Calculated properties

WC run on ditantalum pentoxide (#65), relaxed from P2/m finished: total-energy difference E − E_Cmmm = 0.00 meV atom⁻¹
DFT (r2SCAN) run on BiTaSe4 (#15) (remark: doubtful: it includes the strain energy of another functional's geometry) finished: total-energy difference E − E_Cmmm = -123.8 meV atom⁻¹
WC run on VW (#166) (remark: doubtful: it includes the strain energy of another functional's geometry) finished: total-energy difference E − E_Cmmm = 374.9 meV atom⁻¹
MACE-MPA-0 (machine-learned potential) run on titanium monosilicide (#225) finished: total-energy difference E − E_Cmmm = 99.95 meV atom⁻¹
WC run on B2 TaW (remark: doubtful: it includes the strain energy of another functional's geometry) finished: total-energy difference E − E_Cmmm = -34.91 meV atom⁻¹
PBEsol+D3 run on CdIn (#221) (remark: doubtful: it includes the strain energy of another functional's geometry) finished: total-energy difference E − E_Cmmm = 31.80 meV atom⁻¹
DFT-PBE run on vanadium(V) sulfide (#59) finished: total-energy difference E − E_Cmmm = -118.9 meV atom⁻¹
DFT (LDA) run on HfSi (Cmmm), started as Amm2 (remark: doubtful: it includes the strain energy of another functional's geometry) finished: total-energy difference E − E_Cmmm = 0.18 meV atom⁻¹
MEAM (force field) run on AgZr2 (I4/mmm) finished: total-energy difference E − E_Cmmm = -46.91 meV atom⁻¹
WC run on MnFe3 (P4/mmm) (remark: doubtful: it includes the strain energy of another functional's geometry) finished: total-energy difference E − E_Cmmm = 8.48 meV atom⁻¹
WC run on PbSrZr2O6 (#38) (remark: doubtful: it includes the strain energy of another functional's geometry) finished: total-energy difference E − E_Cmmm = 11.99 meV atom⁻¹
MACE-MPA-0 (machine-learned potential) run on TiFeH2 (#65), relaxed from P2/m (remark: not the ground state) finished: total-energy difference E − E_Cmmm = -0.01 meV atom⁻¹
SevenNet-0 (machine-learned potential) run on bismuth orthotantalate (#141) finished: total-energy difference E − E_Cmmm = -10.24 meV atom⁻¹
DFT-PBEsol run on CoAg (R-3m) (remark: doubtful: it includes the strain energy of another functional's geometry) finished: total-energy difference E − E_Cmmm = -56.25 meV atom⁻¹
PW91 run on B2 CoFe (Pm-3m) (remark: doubtful: it includes the strain energy of another functional's geometry) finished: total-energy difference E − E_Cmmm = -47.77 meV atom⁻¹
DFT (LDA) run on CoCu (#221) (remark: doubtful: it includes the strain energy of another functional's geometry) finished: total-energy difference E − E_Cmmm = 60.34 meV atom⁻¹
MACE-MPA-0 (machine-learned potential) run on VSi (Amm2) (remark: doubtful: it relaxed to a cell whose proportions differ from the given one's by over 8%) finished: total-energy difference E − E_Cmmm = -3.38 meV atom⁻¹
DFT-PBEsol run on MoAg (#221) (remark: doubtful: it includes the strain energy of another functional's geometry) finished: total-energy difference E − E_Cmmm = 464.6 meV atom⁻¹
DFT (LDA) run on diniobium pentoxide (#55) (remark: doubtful: it includes the strain energy of another functional's geometry) finished: total-energy difference E − E_Cmmm = 80.47 meV atom⁻¹
DFT-PBE run on ordered Ga0.5Al0.5 (#166) (remark: doubtful: it includes the strain energy of another functional's geometry) finished: total-energy difference E − E_Cmmm = 7.11 meV atom⁻¹
DFT (r2SCAN) run on B2 W0.5Mo0.5 (#221) (remark: doubtful: it includes the strain energy of another functional's geometry) finished: total-energy difference E − E_Cmmm = -0.22 meV atom⁻¹
rSCAN run on TiMo (R-3m) (remark: doubtful: it includes the strain energy of another functional's geometry) finished: total-energy difference E − E_Cmmm = 276.0 meV atom⁻¹
DFT-PBE run on PbBi (#221) (remark: doubtful) finished: total-energy difference E − E_Cmmm = 8.93 meV atom⁻¹